{"compound": "Cs3Bi2", "space_group": "C2/c", "system": "Sn substituting for Bi, 25% Sn", "method": "GGA-PBEsol", "density of electronic states g(E) within roughly 0.4 eV on either side of the Fermi level [states/eV per atom]": 0.808}
{"compound": "Ge5Si9C2", "space_group": "Pmm2", "system": "neutral Cu interstitial, 32-atom cell", "method": "GGA-PBEsol", "density of electronic states g(E) within roughly 0.4 eV on either side of the Fermi level [states/eV per atom]": 0.128}